compound  space group  theory  result
tetragonal SrWO4  -  DFT (PBE)  mean atomic volume 15 A^3/atom
ZrTiN  No. 31  AM05+SOC  electronic density of states near the Fermi level (within about 0.2 eV) 0.502 states/eV per atom
half-Heusler HfNiSi  -  PET-OMat-S (machine-learned potential)  mean atomic volume 16 A^3/atom
TiWRuAl  No. 216  DFT (PBEsol)  lowest optical-branch frequency at the BZ center (negative for an imaginary mode) 138.5 cm⁻¹